Calculations on wurtzite AlN co-doped with 4.17% C and 4.17% O on the anion sublattice (stress-free, Al48C2N44O2 cell, uniform polarization reversal through the layered hexagonal structure) with r2SCAN+rVV10 yield a cell volume per cation at the saddle point of 19.66 Å³, a c/a ratio at the transition state of 1.295 and a calculated band gap (at the transition state) of 3.8 eV.